compound, space group, system, method, result
Na2Ba6Nb2O9(PO4)2, P-3m1, -, HSE06, net spin moment 0.00 Bohr magnetons per atom
ZrTi3In2N2, "P3m1, #156", -, r2SCANh, E_form -1.22 eV atom⁻¹
D019 Ti3Ga, -, -, r2SCAN+rVV10, elastic shear modulus 61 GPa; modulus of elasticity 157 GPa
PaZrTc2, "Fm-3m, #225", -, r²SCAN, net spin moment 0.00 Bohr magnetons per atom
YNi2In, "Pmma, #51", -, r²SCAN, calculated density 7.56 g/cm³; signed distance to the hull of all other phases (positive above) -11 meV/atom; cohesive energy of the solid 4.42 eV atom⁻¹; density of states at the Fermi level 0.69 per eV per atom
FePd7, "I4/mmm, #139", (114) surface, r²SCAN, work function Φ 5.03 eV
Cs2SeS, "Imm2, #44", -, r2SCAN+rVV10, volume 44.4 A^3/atom
double perovskite Ba2ZnMoO6, -, -, r²SCAN, calculated density 6.62 g/cm³; signed distance to the hull of all other phases (positive above) -7 meV/atom; cohesive energy of the solid 5.40 eV atom⁻¹
ZrCu4Ag, "F-43m, #216", -, PBEsol, net spin moment 0.00 Bohr magnetons per atom
C40 VSi2, "P6422, #181", -, "a calculation of the electrons' pair interaction (RPA screening on LDA's bands, with Morel-Anderson retardation)", renormalised Coulomb pseudopotential (phonon energy 25 meV) 0.17
MnRuAs2, "Pmc21, #26", -, r²SCAN, calculated density 8.14 g/cm³; signed distance to the hull of all other phases (positive above) 82 meV/atom; cohesive energy of the solid 4.16 eV atom⁻¹; density of states at the Fermi level 0.43 per eV per atom
Ag8BiGa7O16, "P1, #1", -, r2SCANh, calculated bandgap energy 1.88 eV
TiIrSi, "Pnma, #62", -, r²SCAN, elastic shear modulus 112 GPa; modulus of elasticity 288 GPa
Sc8C4N, "R-3m, #166", -, r²SCAN, calculated density 3.40 g/cm³; signed distance to the hull of all other phases (positive above) 36 meV/atom; cohesive energy of the solid 6.00 eV atom⁻¹; density of states at the Fermi level 0.21 per eV per atom
CuAl2-type FeSn2, -, -, r²SCAN, net spin moment 0.00 Bohr magnetons per atom
Ti4SiN3, "P63/mmc, #194", (20-23) surface, r2SCAN+rVV10, surface energy σ 2.27 J/m^2